Simulation summary

At the HSE06 level, a N–Si defect pair (N_{O}–Si_{Hf}) in ordered Hf0.5Zr0.5O2 (Pc) (polar orthorhombic phase, Hf and Zr in alternate (001) planes, charge +2, spin 1/2, on the O site with 2 Hf and 2 Zr at a mean 2.19 Å, about C1 symmetry) shows a net spin on all the Hf atoms of 0.00 electrons, a net spin on all the N atoms of 0.69 electrons, a net spin on all the O atoms of 0.31 electrons, a net spin on all the Si atoms of 0.00 electrons and a net spin on all the Zr atoms of -0.01 electrons.

At the DD-PBE0 on HSE06 geometries level, a Lu–Ta defect pair (Lu_{Hf}–Ta_{Hf}) in monoclinic HfO2 (charge +1, spin 1/2, about C1 symmetry) shows a net spin on all the Hf atoms of -0.03 electrons, a net spin on all the Lu atoms of 0.00 electrons, a net spin on all the O atoms of 1.04 electrons and a net spin on all the Ta atoms of 0.00 electrons.